Calculated properties

Calculations on the recoil ejection of Mo from the surface of monolayer of MoS2, then modified (S replaced by Cl: 2.9 per nm²) (kick along the outward normal to the Mo atom, which has 4 Mo-S and 2 Mo-Cl bonds to the surface and lies 1.90 Å below the highest atom, 1.40 nm² cell at 0 K, one trajectory after a recoil of 12.14 eV, the departing fragment being the kicked atoms with any ligands that hung on them, less any that have broken away) with r2SCAN molecular dynamics yield a total on-site magnetic moment of the departing fragment's atoms at 10.57 fs of 0.03 μB, a total on-site magnetic moment of the departing fragment's atoms at 24.7 fs of 1.92 μB, a total on-site magnetic moment of the departing fragment's atoms at 45.03 fs of 2.77 μB, a total on-site magnetic moment of the departing fragment's atoms at 69.27 fs of 3.31 μB, a total on-site magnetic moment of the departing fragment's atoms at 94.61 fs of 3.10 μB and a total on-site magnetic moment of the departing fragment's atoms at 115.48 fs of 2.75 μB. With r2SCAN, we obtain for zb-ZnO:Sc with Sc on 8.33% of cation sites and compensating cation vacancies on 4.17% (fully relaxed Zn$_{42}$Sc$_4$O$_{48}$ supercell, one special quasi-random structure) a lattice constant a of 4.556 angstrom. Calculations on one impact of a neutral 25 eV Ar atom on α-quartz SiO$_2$(0001) with 9.7 geminal silanols per nm², after adding 5.6 HCl per nm² (incident along the normal, on a line that passes 1.41 Å from Cl 2.6 Å above the top and 1.92 Å from H 2.7 Å above the top, slab at 0 K, at the moment of the greatest force on the projectile) with r2SCAN molecular dynamics (remark: one trajectory, not a mean) yield a force acting on the projectile of 17.3 eV/Å, a distance from the impinging particle to its closest chlorine neighbor of 1.96 angstrom and a projectile depth below the topmost host atom (negative if above) of -3.62 angstrom. Calculations on Cr on Ru's site in RuAl (Pm-3m) (rich limits set by the pure elements or spontaneous vacancies, ignoring other compounds) with r2SCAN (remark: not checked against measurements) yield a solution energy of Cr under Ru-rich conditions, relative to bulk Cr of 0.64 eV and a solution energy of Cr under Al-rich conditions, relative to bulk Cr of -0.79 eV. Calculations on CH2 adsorbed on Ru(0001) precovered with 5.9 Cl per nm² (1.02 nm² cell) with RPBE//rev-vdW-DF2 (remark: the same calculation in rev-vdW-DF2 missed its lab check on clean surfaces) yield a formation energy with CH$_4$(g) and H$_2$(g) as reference states of 1.28 eV and an adsorption energy difference from the bare surface (positive if weaker) of 0.34 eV. Calculations on the band of the rock of CH3 bonded to Si (the highest in wavenumber of 3 such; 3 modes per cell) at the reacting site after the step O-H* + SiMe3(NMe2) → O-SiMe3* + HNMe2 on Si(111), with one OH on each top Si atom (1.2 nm² cell) with r2SCAN+rVV10 (remark: an idealized termination; the product may have lower forms) yield an intensity-weighted band centre (harmonic) of 858 cm⁻¹ and a harmonic wavenumber with deuterium substituted for hydrogen of 740 cm⁻¹. Calculations on decomposition of SiH$_3$N(CH$_3$)$_2$* to N(CH$_3$)$_2$* + SiH$_3$* on C54-structured TiSi$_2$(111) with Si termination and a precoverage of 13.2 F/nm² (supercell area of 1.36 nm²) with optB88-vdW//rev-vdW-DF2 (remark: the same calculation in rev-vdW-DF2 missed its lab check on clean surfaces' barriers; the surface itself rearranges; the layer rearranges into a lower form than its reference; it may split as it lands; the layer has a lower arrangement that the search missed; the barrier may be too high, as the path starts above the reactants' lowest state; counts from the reactant's rearranged layer; the top may be too high, as its layer is in a higher form than the reactant's; the search may have missed a lower arrangement of the layer; may include a further rebuilding of the surface; the layer is metastable) yield an activation barrier relative to the adsorbed reactant of 1.81 eV. Calculations on the reaction Ni(CH3C(CH2)CH3)Cl* → NiCl* + CH3C(CH2)CH3* on Al-terminated NiAl(100) with rev-vdW-DF2 (remark: this method puts whole depositions too far uphill; a bond is so stretched that an adsorbate may be little more than its pieces) yield a reaction energy with each species adsorbed separately of -0.22 eV. With HSE06 ΔSCF on r2SCAN+rVV10 geometries, we obtain for a C atom (bonded to 3 H and Ga; one of 3 alike) of intact adsorbed GaMe3 on non-crystalline Si$_2$N$_2$O with 1.7 NH$_2$, 3.4 OH and 3.4 NH terminations per nm² (adsorption density 0.85 nm⁻²) (remark: its lab check passed, but had no case like this; one small patch, and a learned potential made the glass; the surface is metastable, as it has a lower form) a C 1s core ionization energy (relative to the vacuum level of the surface with no adsorbate, calibrated using one experimental peak) of 288.19 eV. With harmonic transition-state theory on RPBE//rev-vdW-DF2, we obtain for Ir(hfac)(CO)$_2$* → Ir(CF$_3$C(O)CC(CF$_3$)O)(CO)$_2$* + H* on Ir(111) with 15.5 Zn atoms nm⁻² preadsorbed (1.61 nm² cell, hfac: hexafluoroacetylacetonate) (remark: may be too fast, as any rise to the separated fragments isn't counted; the reactant is unbound in this method, so this means little) a base-10 logarithm of the forward reaction rate constant in s⁻¹ at 200 °C of -8.6, a base-10 logarithm of the forward reaction rate constant in s⁻¹ at 300 °C of -4.6 and a base-10 logarithm of the forward reaction rate constant in s⁻¹ at 400 °C of -1.8. Calculations on gaseous GaMe(NH2)2 (name: diamido(methyl)gallium) with G0W0@ωB97X-D3(BJ)//ωB97X-D3(BJ) yield a negative of the energy of occupied level 1 relative to vacuum, counted from the highest, degenerate levels grouped of 9.1 eV. With DD-PBE0 on HSE06 geometries, we obtain for the C–vacancy complex (C$_\text{As}$–v$_\text{As}$) in cubic gallium arsenide (charge +1, spin 1/2, about Cs symmetry, nucleus: C with 4 Ga at 1.98 to 2.08 Å, part of the defect, 6.28 Å from the atom with the most spin) (remark: this charge is never the stable one) an isotropic HFCC for ¹³C of 1.89 MHz, a ¹³C anisotropic hyperfine parameter b (A∥ = a + 2b) of 0.30 MHz and a N↑ − N↓ in the atom's Voronoi cell of 0.002 electrons.